Calculated properties

[r²SCAN+rVV10] Sc4HfN4 (space group I4/m, no. 87): net magnetic moment μ = 0.00 Bohr magnetons per atom